Simulation summary

## low-density non-crystalline InGaZnO<sub>4</sub> (mass density 5.53 g/cm³), H atom (neighbours Zn at 1.67 Å (which has 3 O), Zn at 1.67 Å (1 O); nearest O at 2.45 and 2.85 Å) at an O vacancy holding one H (charge -1; as H on metal; the missing O was bonded to 1 In and 2 Zn; nearest metals Zn at 1.2 Å, In at 1.9 Å, Zn at 2.1 Å, Ga at 3.1 Å and Zn at 3.7 Å)
LAK on r2SCAN geometries results
remark: such values missed their lab check, which had only other elements; a learned potential made the glass; metals trap two of the electrons, and in HSE06 such forms are almost never as stable as charge +1; includes a lasting rearrangement of the glass
²H NMR quadrupolar coupling parameter C_Q: 0.055 MHz
asymmetry parameter η of the electric field gradient tensor: 0.53